Simulation summary

- bixbyite In$_{2}$O$_{3}$ [Ia$\bar{3}$], O interstitial ($\mathrm{O_{i}}$), charge +1, spin 1/2, about C1 symmetry, nucleus: In with 6 O at 2.08 to 2.21 Å, 3.15 Å from the atom with the most spin: hybrid DFT (HSE06) quadrupole coupling eQVzz/h of ¹¹⁵In 165 MHz, field-gradient asymmetry η 0.28, net spin on the atom (in its Voronoi cell) -0.001 electrons, net s spin on the atom (in its PAW sphere) -0.001 electrons, net p spin on the atom (in its PAW sphere) -0.002 electrons
- InGaZnO$_{4}$ [P2/m], O interstitial ($\mathrm{O_{i}}$), Ga and Zn ordered in rows, charge +1, spin 1/2, about Cs symmetry, nucleus: In with 6 O at 2.16 to 2.24 Å, 4.64 Å from the atom with the most spin: PBEsol on HSE06 geometries (remark: the state is in doubt) quadrupole coupling eQVzz/h of ¹¹⁵In 182 MHz, net spin on the atom (in its Voronoi cell) -0.001 electrons